DFT results

CaZn2WO6 (R3) by r2SCAN → ε(0) 19.6
HGaO2 (R3m) by PBEsol → computed lowest direct bandgap 3.868 eV [observed: HGaO2 (α, Pnma): optical gap 5.27 eV (direct allowed transition, sol-gel dip-coated film on quartz, UV-VIS absorption)]
IrRhZnAl (F-43m), -0.8% biaxial strain in the (110) plane by r2SCAN → ρ 12.19 g/cm^3, average nearest-neighbour interatomic distance 2.565 Å, shortest Al–neighbor distance in the first coordination shell 2.564 Å, longest center-to-vertex distance in the Al coordination polyhedron 2.592 Å, strain component in the direction normal to (110) 0.590 %
Cs2CoS2F (P-3m1), [0001] axis strained uniaxially by +2.25% by r2SCAN+rVV10 → volume 22.0 A^3/atom
BaSr2Sb2 (P-3m1) by PBEsol → hole effective mass (harmonic mean over directions) 0.246 m_0, isotropic shear modulus μ (Hill approximation) 14.77 GPa, Young's modulus E in the Hill approximation 37.92 GPa, C11 58.33 GPa, C12 23.46 GPa
InSbSSe2 (P3m1), +4.5% shear strain between [11-20] and [1-100] by rVV10 (remark: without LO-TO splitting) → ω_max(Γ) 216 cm-1
W2Ti4C5Si (P3m1) by optB88-vdW (remark: doubtful: it includes the strain energy of another functional's geometry) → heat of formation -0.31 eV per atom
YTa2Ge2 (I4/mmm) by HSE06 → computed bandgap energy 0.00 eV